At the r2SCAN meta-GGA level, the (010) surface of GdZn3 (Pnma) shows a work function of 3.24 eV. At the the study of a defect in DD-RSH-CAM (with r2SCAN's lattice and size correction) level, the Al interstitial (Al_i) in cubic gallium arsenide shows a defect's deepest level by DD-RSH-CAM, from the nearer band edge of 0.68 eV.